DFT results

* NbSnPtSe5S, sheet: PET-MAD-S 1.6 (machine-learned potential) E_mix (reference: NbSnPtS₆ and NbSnPtSe₆ sheets of the same type) -4.114 meV per atom